First-principles data

Compound, Space group, Functional, ε1 at 633 nm, ε″(633 nm)
SrAg6Sb2, No. 123, r2SCAN, -4.0, 8.5
domeykite (tricopper arsenide), -, r2SCAN, -2.4, 20
Ni3Ge2, No. 62, r2SCAN, -5.4, 15
BaSrIrCu, No. 160, r²SCAN+rVV10, 1.5, 12
Ba2NiZn4, No. 139, r2SCAN, 3.5, 11
La6In5Sn, Cmmm, r2SCAN, -6.8, 20
Ti2TaPtN, No. 123, r2SCAN, 3.4, 23
Ti5Ir3, P4/mmm, r2SCAN, 9.7, 30
VMnFeRu, F-43m, r2SCAN, 1.4, 37
BiNbSe2, No. 166, r2SCAN, -5.4, 11
Pd6CuGa, No. 123, r2SCAN, -12, 20
Ta4W3Al, No. 47, r2SCAN, -1.3, 34